DFT results

| Compound | Symmetry | Case | Method | Atomic volume [Å³/atom] |
|---|---|---|---|---|
| AlBAs2 | R3m | -2% biaxial strain in the (0001) plane | LDA | 17 |
| In3B2As4Sb | R3m | - | r2SCAN | 24 |
| Ag1 Au2 In6 Ni3 | #148 | ε_biax = +1.5% in the (0001) plane | PBEsol | 20 |
| BaHfV2O8 | P-3m1 | - | HSE06 | 17 |